When AgPbLaTeO6 (F-43m) is calculated with r2SCAN meta-GGA, the formation energy is -1.5 eV per atom.